Computed values

Crystal  Space group  Functional  Result
monoclinic CoCsO₂  No. 15  DFT-r2SCAN  heat of formation -1.45 eV per atom
monoclinic O₄ScW  No. 4  r2SCAN+U  mass per unit volume 7.00 g/cm³; energy relative to the most stable decomposition products 32 meV atom⁻¹